Calculated properties

1. unsupported 6-cation-layer Hf₀.₅Zr₀.₅O₂ (001) slab cleaved from the tetragonal P42/nmc phase, indices for lattice parameters 3.6, 3.6 and 5.2 Å, cation planes alternately Hf and Zr, 1×2 slab, pristine surfaces: r2SCAN+rVV10 (remark: not checked against measurements; it may have no barrier to the lower form; only metastable; the k-mesh can miss a band edge) ionisation energy (mean of both faces) 7.61 eV, electron affinity (mean of both faces) 3.54 eV, calculated band gap (counting any surface states) 4.1 eV
2. freestanding (010)-oriented ZrO₂ thin film 6 cation layers thick, cut from the ferroelectric orthorhombic Pca2_1 phase, c as the polar axis, uptake of 2 HF per surface in a 27 Å² cell: one-shot HSE06 on r2SCAN+rVV10 orbitals and geometries (remark: this method missed its lab check; sensitive to the arrangement of H; the k-mesh can miss a band edge) ionisation energy (from the bulk band edge, face with the higher vacuum level) 8.03 eV, ionisation energy (from the bulk band edge, face with the lower vacuum level) 7.88 eV
3. unsupported 8-cation-layer HfO₂ (100) slab cleaved from the tetragonal P42/nmc phase, indexed with a = 3.6 Å, b = 3.6 Å, c = 5.2 Å, coverage of 1 HF per 37 Å² on each surface: r2SCAN+rVV10 (remark: not checked against measurements; it may have no barrier to the lower form; sensitive to the arrangement of H; only metastable; the k-mesh can miss a band edge) ionisation energy (mean of both faces) 7.54 eV, electron affinity (mean of both faces) 2.65 eV, calculated band gap (counting any surface states) 4.9 eV